Mo1 Se1 Te1 (R3m) by HSE12 => calculated band gap 1.30 eV